Computed values

With DFT (r2SCAN), we obtain for the (11-1) Nb2Sn2O7 surface (space group C2/m) an E_surf of 0.28 J/m^2.
With DFT (r2SCAN), we obtain for the (101) SnCa2O4 surface (space group Pbam) an E_surf of 1.16 J/m^2.